DFT results

Formula  Space group  Theory  V/N [Å³/atom]
Mg1 Ni2 Te3  P6₃22  HSE06  20.6
PbLaPSe  R3m  PBEsol  27.9